transition-state theory on r²SCAN+rVV10 gives H2 adsorbed on amorphous SiO2 with 4.1 OH per nm², carrying the product of O-H* + RuCpEt(CO)2 → O-Ru(C5H5)(CO)2* + C2H6 (1.45 nm² supercell, gas pressure 10 Pa) (remark: not checked against measurements; one patch of a glass that a learned potential made; the precursor's own reaction is doubtful; the slab has a lower form) a log10 of the equilibrium fractional coverage by the intact molecule at 250 °C, ignoring reactions of -8.0. r²SCAN+rVV10//rev-vdW-DF2 gives AlH2(CH3)(ads) on NiAl(110) with Al/Ni termination (remark: the same calculation in rev-vdW-DF2 missed its lab check) an adsorption energy, with more negative values meaning stronger binding of -2.56 eV and an E_f [reference phases: Al(s), CH4(g), H2(g)] of -0.81 eV. r²SCAN-D4//ωB97X-D3(BJ) predicts that the gas-phase dissociation AlMe2(OCH2CF3) → AlMe2 + OCH2CF3 (remark: not checked against measurements) has a bond strength (BDE, 0 K) of 4.92 eV. harmonic transition-state theory on rev-vdW-DF2 predicts that CHCHCHCHCCHO* + O* -> CCHCHCHCCHO* + OH* on Ir (211) (remark: this method missed its lab check on barriers; a much lower path may exist) has a 200 °C forward rate constant per site at unit coverages, log10(k/s⁻¹) of -10.6, a 300 °C forward rate constant per site at unit coverages, log10(k/s⁻¹) of -6.3, a 400 °C forward rate constant per site at unit coverages, log10(k/s⁻¹) of -3.3 and a base-10 logarithm of the per-site reverse rate constant in s⁻¹ at 300 °C and unit coverages of -3.6. r²SCAN+rVV10 predicts that wurtzite AlN alloyed with Zn and Ti at 16.7% and 16.7% of the cation sites, respectively ((0001) film, 0% biaxial strain, one Al32Zn8Ti8N48 SQS) has a mean Z*⊥(Al), perpendicular to c of 2.67 e, a mean Z*zz of Al (z ∥ c) of 2.81 e, a mean Z*⊥(Zn), perpendicular to c of 1.84 e, a mean Z*zz of Zn (z ∥ c) of 2.00 e, a mean Z*⊥(Ti), perpendicular to c of 3.51 e and a mean Z*zz of Ti (z ∥ c) of 3.84 e. r²SCAN-D4/SMD//B3LYP-D4 gives the aqueous-phase reaction of H2O2 with the aluminum silicate model cluster Al(OH)2(H2O)–OSi(OH)3 that breaks the Al–O bond but preserves the O–O bond (3 additional explicit water molecules, 1 M etchant, pathway in which the metal first binds the incoming group) (remark: this method missed its lab check; the metal has fewer neighbors than in many solids, so may react far more easily than its film; the metal may hold too few waters; ωB97M-V's barriers on metals are below measured ones; forms with a further bridge, which can be much lower, were left out) a free energy of activation ΔG_act (25 °C, max. rise from reactants or any prior minimum) of 59.3 kJ mol⁻¹ and a log10(k_Eyring/s⁻¹) per bond at 25 °C with 1 mol/L etchant of 2.4. rev-vdW-DF2 with HSE06 band edges predicts that the point defect Cr_i in 4H-SiC in P63mc, No. 186 (chemical potentials referenced to the elemental phases) (remark: a lower state may be missing; not checked against measurements) has a defect formation energy E^f for a mid-gap Fermi level of 5.50 eV and a defect charge state q (EF at midgap) of 1 e. HSE06 ΔSCF on r²SCAN+rVV10 geometries gives an O atom (in a molecule with no bond to the surface; bonded to H and C; accepting an H bond from O, donating an H bond to O) of intact adsorbed iPrOH on Si(100)-(2×1), with one OH and one H on each dimer, and every OH on the same side of the row (coverage 0.85 per nm²) a binding energy Eb of the oxygen 1s level with respect to the vacuum level of the surface without adsorbates (calibrated to one measured line) of 536.99 eV.